[r²SCAN] Ca5MgPb3 intermetallic (#156): ρ = 4.49 g/cc, cohesive energy per atom = 2.90 eV/atom
[r2SCAN+rVV10] ordered Cs0.5Rb0.5Cl (#123): ρ = 3.79 g/cc, energy relative to the most stable decomposition products = 5 meV atom⁻¹, cohesive energy per atom = 3.36 eV/atom
[r²SCAN] lithium copper fluoride (Li2CuF4) (#14): ρ = 3.79 g/cc, energy relative to the most stable decomposition products = 36 meV atom⁻¹, cohesive energy per atom = 4.07 eV/atom
[r2SCAN+U] Ba9Cr8Si4O30 (#155): ρ = 4.70 g/cc
[GGA-PBE] rock-salt ScAs (Fm-3m): ρ = 4.83 g/cc, cohesive energy per atom = 4.93 eV/atom, N(E_F) = 0.14 per eV per atom [expt.: cohesive energy = 945 kJ/mol, or 4.9 eV per atom (heats of formation)]
[r2SCAN+rVV10] Pb2BrCl3 (Pmc21): ρ = 6.06 g/cc, energy relative to the most stable decomposition products = 21 meV atom⁻¹, cohesive energy per atom = 3.29 eV/atom
[GGA-PBE] tantalum tungsten nickel boride (TaWNi2B2) (#11): ρ = 13.00 g/cc, energy relative to the most stable decomposition products = 16 meV atom⁻¹, cohesive energy per atom = 6.92 eV/atom, N(E_F) = 0.53 per eV per atom
[r²SCAN] calcium gadolinium oxide (CaGd2O4) (#227): ρ = 6.03 g/cc, energy relative to the most stable decomposition products = 78 meV atom⁻¹, cohesive energy per atom = 6.57 eV/atom